Computed values

HSE06 gives monoclinic Mg2HgI6 (C2/m) a theoretical band gap of 2.26 eV. HSE06 gives tetragonal Re2CoZn (P4mm) (cell parameters taken from Mn2CoZn) a theoretical band gap of 0.00 eV.